Calculated properties

compound; space group; theory; cell volume per atom [Å3/atom]
CsNa2TiCl6; P1; r2SCAN+U+rVV10; 27